Computed values

Within MN15, SrCsH2F in P4/mmm, no. 123 (+3% biaxial strain in the (001) plane) is found to have a computed electronic band gap of 5.16 eV.
PtKCsH2 in R3m, no. 160 (on the lattice of CsRbPtH2) was studied in MS2, where its computed electronic band gap equals 2.32 eV.
InTaSe2 in P-6m2, no. 187 was studied in HISS, where its computed electronic band gap equals 0.00 eV.
YVSe4 in I41/a was studied in r2SCAN, where its computed electronic band gap equals 0.37 eV.
Within mBEEF, YLuAl2O6 in R-3 (on the lattice of YScAl2O6) is found to have a computed electronic band gap of 5.69 eV.
Within HSE06, Bi2Pb2STe4 in R3m, no. 160 is found to have a computed electronic band gap of 0.56 eV.
Within RS-DDH+SOC, AgLi3SrBa3As4 in Cm, no. 8 is found to have a computed electronic band gap of 1.23 eV.
In2NAs in R3m was studied in HSE03, where its computed electronic band gap equals 0.00 eV.
Within EV93, Ga2ZnO4 in Imma, no. 74 is found to have a computed electronic band gap of 1.80 eV.
ThNa2P2 in P-3m1, no. 164 was studied in HSE06, where its computed electronic band gap equals 1.98 eV.
Cs2PbBr4 in C2/m (-2% biaxial strain in the (010) plane) was studied in HSE06, where its computed electronic band gap equals 3.58 eV.
AlTaO4 in C2/c was studied in HSE03 (remark: doubtful), where its computed electronic band gap equals 5.07 eV.
Within DD-PBE0, ZnAl2O4 spinel in Fd-3m is found to have a computed electronic band gap of 7.36 eV.
AuAg2 in Cmcm, no. 63 (on the lattice of Ag2In) was studied in HSE06, where its computed electronic band gap equals 0.00 eV.
Within DD-r2SCANH, NbAlO4 in P2/c, no. 13 is found to have a computed electronic band gap of 5.55 eV.
stannite-type ZnCu2SiTe4 (at 1.5 GPa) was studied in LAK, where its computed electronic band gap equals 0.75 eV. In experiments on ZnCu2SiTe4 (tetragonal, I-42m) at ambient pressure, the band gap is 1.47 eV.
Sn2PdCo in P-3m1, no. 164 was studied in HSE06, where its computed electronic band gap equals 0.00 eV.
Within HSE06, GaFe in Pm-3m, no. 221 is found to have a computed electronic band gap of 0.00 eV.
Within evGW@r2SCAN, AlP in P42/mnm (+3% uniaxial strain along [001]) is found to have a computed electronic band gap of 2.37 eV. In the lab, unstrained AlP (cubic, F-43m) shows a band gap of 2.42 eV.
Within rSCAN, Ti6PtSn in Pm-3 is found to have a computed electronic band gap of 0.00 eV.
FeLu2KO6 in R-3, no. 148 was studied in HSE06, where its computed electronic band gap equals 2.69 eV.
Within HSE06, ordered Zr0.5Ti0.5B2 in P6/mmm, no. 191 (1 + 1 superlattice) is found to have a computed electronic band gap of 0.00 eV.
Within HSE06, RhPt3 in Pm-3m, no. 221 (at 2 GPa) is found to have a computed electronic band gap of 0.00 eV.
ordered Mg0.25Cd0.5Hg0.25S0.25Se0.75 in Pm, no. 6 was studied in LDA+SOC, where its computed electronic band gap equals 0.25 eV.